tetragonal HgZnSn<sub>2</sub>Sb<sub>4</sub> (No. 82), substitutional thallium impurity at the mercury site, doped with 20% thallium by DFT-LDA → theoretical HOMO-LUMO gap 0.000 eV
rhombohedral AcGaF<sub>6</sub> (No. 166), neutral oxygen interstitial, 24-atom simulation cell by r2SCAN meta-GGA → theoretical HOMO-LUMO gap 2.671 eV
β-Y2Si2O7 (C2/m), Ru substituting for Si, 1 in 6 by r2SCAN meta-GGA → theoretical HOMO-LUMO gap 1.587 eV
trigonal Ge<sub>5</sub>Si (No. 157), substitutional indium impurity at the silicon site, site fraction 1/6 by GFN1-xTB (tight binding) → theoretical HOMO-LUMO gap 0.000 eV